First-principles data

We ran r2SCAN+rVV10 on AsH3 on unpassivated, bare Mo(110) (0.89 intact molecules per nm²) (remark: at best metastable, as a reacted form is lower in r2SCAN+rVV10) and found that its min. d(As–Mo), adsorbate As to surface Mo is 2.59 angstrom and its largest Δd(As-H) on adsorption is -0.004 angstrom.